Computed values

With r2SCAN with HSE06 band edges, we obtain for a W_Al center in MgAl2O4 spinel (Fd-3m) (best-case growth conditions for incorporation, μ_W = 0 eV and μ_Al = -3.42 eV with the elemental standard states as zero) (remark: an unsure finite-size correction; not checked against measurements) a defect formation energy at the valence band maximum (q = +3) of -6.40 eV. With DD-r2SCAN, we obtain for the (Si_La–Al_La) defect complex in A-type La2O3 (lowest-energy configuration for each charge state) (remark: depends on the cell's size; not checked against measurements) a relaxation volume of the defect with charge -1, electron chemical potential at the VBM of 1.3 Å^3, a defect relaxation volume in charge state -1 at EF = E_CBM of 0.8 Å^3, a linear strain dependence of the formation energy under in-plane biaxial tension on (001), defect charge -1, Fermi level pinned at the valence band edge of 148 meV/%, a strain derivative of the defect formation energy for uniaxial stress along [100] (tensile strain positive), charge state -1, EF at the VBM, minimum over defect orientations of 13 meV/% and a strain coefficient of the formation energy (tension positive) for uniaxial loading along [100] with free lateral relaxation, most positive over orientations, charge -1, Fermi level at EV of 59 meV/%.